Simulation summary

tetragonal RbK2ZnH5 (space group I4/mcm, No. 140); HSE06; calculated band gap: 4.50 eV